| crystal | space group | method | hyperbolic spectral bandwidth Δ(ħω) [eV] | absorptive part ε_2 of the interband dielectric function averaged from 800 to 2500 nm |
|---|---|---|---|---|
| Mg5 Sr2 Zn4 | C2/m | r²SCAN | 0.00 | 39 |